With r²SCAN+rVV10, we obtain for a surface Ga atom (bonded to 3 N, and to Cl of the adsorbate; 0.1 Å below the adsorbate-free surface's top heavy atom; one of 2 alike) beside intact adsorbed TiCl4 on bare GaN(10-10) surface (areal coverage of 1.01 per square nanometer) (remark: partly dissociated, with a bond stretched by over 18%) a min. Ga-N bond distance of 1.89 Å, a longest Ga–N bond length of 1.97 Å and a Ga–Cl bond length to the adsorbate of 2.29 Å.